Simulation summary

| Compound | System | Theory | Remark | Result |
|---|---|---|---|---|
| the reaction HN(CH3)2* → CH3NHCH2* + H* on Mo(110) | - | rev-vdW-DF2 | not checked against measurements | surface reaction energy ΔE, each adsorbate in its own cell -0.66 eV |
| missing O atom near the interface of amorphous HfO2 with amorphous InGa3Zn2O8 | 2.6 Å into the amorphous InGa3Zn2O8 from interface 2, total charge +1, reaction: H in the O vacancy → the vacancy + H on a nearby anion | HISS + transition-state theory with a kT/h prefactor | one path at one site in one model; the products have a lower arrangement; not checked against measurements | decadic logarithm of the ZPVE-corrected rate constant of the reverse reaction in s⁻¹ at 125 °C 9.3; decadic logarithm of the ZPVE-corrected rate constant of the reverse reaction in s⁻¹ at 400 °C 11.0 |